According to DFT (PBE), anatase TiO<sub>2</sub> (space group I4<sub>1</sub>/amd) (at 8 GPa) has a lowest optical phonon at the zone centre (negative if imaginary) of 143.5 cm⁻¹, a mean electronic relative permittivity of 6.680, a long-wavelength refractive index (mean over directions) of 2.585 and a birefringence (extraordinary less ordinary index) of -0.125. Measurements on TiO2 (anatase, I41/amd) at ambient pressure find an electronic permittivity of 6.25 (at 600 nm), a refractive index of 2.55 (powder) and a size of the birefringence of 0.073 (at 589 nm).